{"formula": "(100) monoclinic RuNiSi4 surface", "sg": "C2/m, No. 12", "case": "film thickness 12.5 Å", "xc": "DFT (LDA)", "density of states within about 0.2 eV of the Fermi level [states/eV per atom]": 0.380}
{"formula": "(11-20) trigonal NiCuAl surface", "sg": "P3m1, No. 156", "case": "film thickness 5.3 Å", "xc": "DFT (PBEsol)", "surface energy [J/m2]": 1.67}